First-principles data

Task: estimate the PBEsol result for In4Zr4TiHf (P4/m, tetragonal).
Answer: formation energy from the elements -0.2 eV/atom

Task: estimate the N12 result for AgNaSe (Cmme, orthorhombic).
Answer: formation energy from the elements -0.5 eV/atom

Task: estimate the r2SCAN result for SbAl4BAs6 (P3m1).
Answer: formation energy from the elements -0.2 eV/atom

Task: estimate the PET-OMAD-S (machine-learned potential) result for Y6As2Sb3Bi (C2/m, monoclinic).
Answer: formation energy from the elements -1.3 eV/atom

Q: What does r2SCAN give for Sn7S5SeTe (R3m, rhombohedral)?
A: The formation energy from the elements is -0.4 eV/atom.

Q: What does PET-OMat-S (machine-learned potential) give for W2VTaC3 (R3m, rhombohedral)?
A: The formation energy from the elements is -0.2 eV/atom.

Task: estimate the r2SCAN result for VCo3 (I4/mmm) (remark: doubtful).
Answer: formation energy from the elements -0.1 eV/atom

Q: What does HSE06 give for Pt2Co3Fe3 (Pmm2, orthorhombic) (remark: doubtful: it includes the strain energy of another functional's geometry)?
A: The formation energy from the elements is -0.3 eV/atom.

Task: estimate the SCAN result for Ta5Pd2 (I4/mmm) (remark: doubtful: it includes the strain energy of another functional's geometry).
Answer: formation energy from the elements -0.2 eV/atom

Q: What does PET-OMAD-S (machine-learned potential) give for YCa3Te4 (Cmmm, orthorhombic)?
A: The formation energy from the elements is -1.6 eV/atom.

Task: estimate the LDA result for WHf6Si (Pm-3, cubic).
Answer: formation energy from the elements -0.1 eV/atom

Task: estimate the PBEsol result for Mg2ZnAl (P63/mmc).
Answer: formation energy from the elements 0.0 eV/atom

Q: What does LDA give for KCs3O8 (C2, monoclinic) (remark: doubtful: it includes the strain energy of another functional's geometry)?
A: The formation energy from the elements is -1.2 eV/atom.

Q: What does PBEsol give for CoZrSi (P63mc, hexagonal)?
A: The formation energy from the elements is -0.8 eV/atom.

Q: What does SCAN+rVV10 give for Be2Cd2SeTe3 (P3m1, trigonal)?
A: The formation energy from the elements is -0.4 eV/atom.

Q: What does r2SCAN+rVV10 give for MgZnMo2O8 (P2) (remark: doubtful: it includes the strain energy of another functional's geometry)?
A: The formation energy from the elements is -2.3 eV/atom.

Task: estimate the r2SCAN result for Cr2MnB4 (Immm, orthorhombic).
Answer: formation energy from the elements -0.3 eV/atom

Q: What does MS2 give for MgWN2 (P63/mmc)?
A: The formation energy from the elements is -1.0 eV/atom.

Q: What does PBEsol give for InAlAu2Ti2 (P-4m2, tetragonal)?
A: The formation energy from the elements is -0.4 eV/atom.

Q: What does r2SCAN give for TaW3S2Se4Te2 (P3m1, trigonal) (remark: doubtful: it includes the strain energy of another functional's geometry)?
A: The formation energy from the elements is -0.6 eV/atom.

Q: What does PBEsol give for SnGa2NiAg2La3 (Cm, monoclinic)?
A: The formation energy from the elements is -0.5 eV/atom.

Task: estimate the PBEsol result for In2CuAuO2Se2 (P-4m2, tetragonal).
Answer: formation energy from the elements -0.6 eV/atom

Q: What does PET-MAD-S 1.6+D3(BJ) (machine-learned potential) give for GaInP2 (R3m, rhombohedral) (R3m order with 12% unlike pairs)?
A: The formation energy from the elements is -0.4 eV/atom.

Q: What does HSE06 give for YC (yttrium monocarbide) (P63/mmc, hexagonal)?
A: The formation energy from the elements is 0.4 eV/atom.

Task: estimate the PET-OMat-S (machine-learned potential) result for RuCoBr6 (C2/m, monoclinic) (remark: doubtful: it includes the strain energy of another functional's geometry).
Answer: formation energy from the elements -0.4 eV/atom

Task: estimate the r2SCAN result for Hg2Zn3Se4Te (Imm2).
Answer: formation energy from the elements -0.5 eV/atom

Q: What does vdW-DF-cx give for Ru7Si2O12 (C2/c) (remark: doubtful: it includes the strain energy of another functional's geometry)?
A: The formation energy from the elements is -1.0 eV/atom.

Q: What does PET-MAD-S 1.6 (machine-learned potential) give for InAl4P2As3 (Imm2)?
A: The formation energy from the elements is -0.6 eV/atom.

Q: What does PET-OMat-S (machine-learned potential) give for Zn6NSbBi2 (Fm-3m, cubic)?
A: The formation energy from the elements is 0.3 eV/atom.

Q: What does PBEsol give for Y4IrNi3 (I4/mmm)?
A: The formation energy from the elements is -0.5 eV/atom.

Q: What does vdW-DF-C09 give for HfZr3P4 (P-6m2) (remark: doubtful: it includes the strain energy of another functional's geometry)?
A: The formation energy from the elements is -1.5 eV/atom.

Q: What does AM05 give for GaYH6 (Fm-3m, cubic)?
A: The formation energy from the elements is 0.0 eV/atom.